| Crystal | Symmetry | System | Theory | Result |
|---|---|---|---|---|
| BaAl2ZrO6 | R32 | - | MACE-MPA-0+D3(BJ) (machine-learned potential) | lowest zone-center optical phonon frequency (negative if imaginary) -252.5 1/cm |
| AuPS4 | I-4 | - | DFT-PBE | E_form -0.03 eV/atom |
| AlPd3 | Pm-3m | - | EAM (force field) | lowest zone-center optical phonon frequency (negative if imaginary) 116.8 1/cm |
| Ti2NbN3 | C2/m | C2/m order with 50% unlike pairs | DFT (LDA) | electronic DOS in a window of about ±0.4 eV centered on the Fermi energy 0.422 states/eV per atom |